Computed values

Crystal; Symmetry; Theory; Result
YTa3O9; P2_1/m, monoclinic; DFT-r2SCAN; "number of 4d electrons per yttrium atom in filled states 1.1; band center ε_4d − E_VBM of occupied Y states -2.80 eV; number of 5d electrons per tantalum atom in filled states 2.3; band center ε_5d − E_VBM of occupied Ta states -3.55 eV; number of 2p electrons per oxygen atom in filled states 4.9; band center ε_2p − E_VBM of occupied O states -2.18 eV"
Sc6PdAs2Se3; C2/m, monoclinic; DFT-r2SCAN; "number of 4p electrons per arsenic atom in filled states 4.1; EF-referenced center of mass of the occupied As 4p partial DOS -3.35 eV; number of 4p electrons per selenium atom in filled states 4.8; EF-referenced center of mass of the occupied Se 4p partial DOS -4.76 eV"
Mg14TiVO16; P4/mmm, tetragonal; r²SCAN+U; "number of 3d electrons per titanium atom in filled states 2.6; band center ε_3d − E_VBM of occupied Ti states -1.89 eV; number of 3d electrons per vanadium atom in filled states 3.6; band center ε_3d − E_VBM of occupied V states -2.10 eV; number of 2p electrons per oxygen atom in filled states 5.5; band center ε_2p − E_VBM of occupied O states -5.97 eV"
Cs2Ca(TeO3)2; R-3m; DFT-r2SCAN; "number of 2p electrons per oxygen atom in filled states 5.1; band center ε_2p − E_VBM of occupied O states -1.80 eV"